Calculated properties

Sc2InSe [P63/mmc], (10-11) surface, ending in Sc over Se | r2SCAN | work function: 2.97 eV
In3Rh2Y2 [C2/m, #12], (001) surface, a half layer of In termination above In | r2SCAN | work function: 4.36 eV
AlTi2N [R3m, #160], (01-12) surface, Al termination above Ti | r2SCAN | work function: 4.05 eV
AgRuO4 [I41/a], (001) surface, ending in 2 O over AgRu, pattern: 1 of 2 that end so | r2SCAN | work function: 5.90 eV
Ta2CN [P4/mmm, #123], (110) surface, Ta2CN termination above Ta2CN | r2SCAN | work function: 3.53 eV
NiAs-type LaI, (10-11) surface, I termination above La | r2SCAN+rVV10 | work function: 2.83 eV
Mg3Sc6O [R-3m, #166], (0001) surface, O termination above 3 Sc | r2SCAN | work function: 3.74 eV
GaPtBa [P213, #198], (111) surface, Ba termination above Ga | r2SCAN | work function: 3.05 eV
NiYSi3 [Cmmm, #65], (001) surface, YSi termination above NiSi2 | r2SCAN | work function: 3.69 eV
VNbMnSe4 [Cm, #8], (100) surface, a half layer of Mn termination above Se, Se and V | r2SCAN | work function: 3.56 eV
Sr2GdO4 [Pbam], (100) surface, ending in Sr over O | r2SCAN | work function: 2.21 eV
Fe2ErGe2 [I4/mmm, #139], (001) surface, a half layer of Er termination above Ge | r2SCAN | work function: 3.19 eV